pristine TiN(100) after an uptake of 1.4 Cl atoms nm⁻², recoil ejection of TiCl from the surface, kick along the outward normal to the group TiCl as a whole, which has 5 Ti-N bonds to the surface and whose Ti lies 2.35 Å below the highest atom, 0.71 nm² cell at 0 K, one trajectory after a recoil of 8.739 eV / r2SCAN molecular dynamics / magnetic moment within the TiCl's atomic spheres (at 13.2 fs): 0.00 μB / magnetic moment within the TiCl's atomic spheres (at 24.17 fs): 0.72 μB / magnetic moment within the TiCl's atomic spheres (at 38.94 fs): 1.33 μB / magnetic moment within the TiCl's atomic spheres (at 58.43 fs): 1.75 μB / magnetic moment within the TiCl's atomic spheres (at 80.88 fs): 1.98 μB / magnetic moment within the TiCl's atomic spheres (at 111.76 fs): 1.97 μB